Computed values

## CaZrO₂Se (P4/mmm, #123)
PBEsol results
mean electron mass: 0.43 electron masses

## In₂CS (R3m, #160), under biaxial strain of +1% in the (0001) plane
PBEsol results
energy relative to the unstrained cell: 2.123 meV/atom
mean in-plane stress, positive in tension: 1.721 GPa